Simulation summary

* InIrZrMg [F-43m], uniaxial strain ε = -1.5% along [110]: LDA strain energy per atom 1.593 meV/atom, uniaxial normal stress (compression negative) -1.861 GPa
* SiSn [Pmma], biaxial ε<sub>∥</sub> = +1.2%, (001) plane: PBEsol strain energy per atom 2.026 meV/atom, avg. in-plane stress (+ = tension) 0.960 GPa
* Ga<sub>3</sub>NP<sub>2</sub> [Imm2], biaxial ε<sub>∥</sub> = -0.8%, (001) plane: r2SCAN strain energy per atom 1.212 meV/atom, avg. in-plane stress (+ = tension) -1.433 GPa
* α-cristobalite GeO<sub>2</sub> [P4<sub>1</sub>2<sub>1</sub>2], +2.25% axial strain along [100] at fixed cross-section: PBEsol strain energy per atom 0.973 meV/atom, uniaxial normal stress (compression negative) 0.929 GPa
* Mg<sub>6</sub>SO<sub>3</sub>Se<sub>2</sub> [P1], biaxial ε<sub>∥</sub> = +2%, (100) plane: r²SCAN+rVV10 strain energy per atom 6.153 meV/atom, avg. in-plane stress (+ = tension) 2.827 GPa
* wurtzite ZnTe, biaxial ε<sub>∥</sub> = -2.4%, (10-10) plane: rev-vdW-DF2 strain energy per atom 9.088 meV/atom, avg. in-plane stress (+ = tension) -2.171 GPa
* TlMgRbF<sub>4</sub> [I4mm], biaxial ε<sub>∥</sub> = -1.2%, (001) plane: PBEsol strain energy per atom 1.484 meV/atom, avg. in-plane stress (+ = tension) -1.254 GPa
* SnAuAg<sub>4</sub> [C2], uniaxial strain ε = -3.6% along [001]: PBEsol (remark: doubtful) strain energy per atom 6.878 meV/atom